First-principles data

Crystal	Case	Functional	Remark	Result
Si-terminated fluorite CoSi2(111) / Si-terminated fluorite NiSi2(111) junction	stack given from the bottom up, maximum strain 0.7%, parallel close-packed rows	r2SCAN meta-GGA	an idealized interface	areal net Bader charge density of the lower CoSi<sub>2</sub> slab -0.2 e/nm²; net Bader charge per area of the upper NiSi<sub>2</sub> 0.2 e/nm²
Si-terminated fluorite CoSi2(111) / 4 atomic planes of bcc W(110) / Si-terminated fluorite CoSi2(111) junction	bottom/middle/top, surface cell ratio 8:15:8, ε<sub>max</sub> = 3.4%, in-plane rotation of close-packed rows between adjacent crystals 5° (lower interface), 5° (upper interface), leads co-oriented	r2SCAN meta-GGA	an idealized interface	areal net Bader charge density of the lower CoSi<sub>2</sub> slab -1.9 e/nm²; Bader charge transfer per unit area, W (positive when the W donates electrons) 3.8 e/nm²; net Bader charge per area of the upper CoSi<sub>2</sub> -1.9 e/nm²